First-principles data

| compound | space group | case | method | work function Φ [eV] | experiment |
|---|---|---|---|---|---|
| metallic silver | - | (111) surface plane, t<sub>film</sub> = 14.4 Å | r2SCAN | 4.39 | work function 4.46 eV (single crystal, (111) face) |
| LaPd2As2 | I4/mmm | (100) surface, 8.5 Å film | r2SCAN+SOC | 3.88 | - |
| TaNbC<sub>2</sub> | P4/mmm, No. 123 | (110) surface plane, t<sub>film</sub> = 6.7 Å | PBEsol | 3.57 | - |
| cadmium monoxide | - | (001) slab, ca. 12 Å thick, outermost cadmium exchanged for copper | PBE | 5.92 | - |
| tantalum(IV) carbide | - | (11-20) slab, thickness ≈ 11 Å | PBE | 3.69 | - |
| IrCoGeSi | P2<sub>1</sub>, No. 4 | (100) surface plane, t<sub>film</sub> = 13.9 Å | PBE | 4.54 | - |
| AgCuIn<sub>4</sub> | I422, No. 97 | (100) surface plane, t<sub>film</sub> = 10.3 Å | PBE | 3.91 | - |
| epsilon-Ag<sub>3</sub>Sn | - | (100) surface plane, t<sub>film</sub> = 9.5 Å | LDA | 4.76 | - |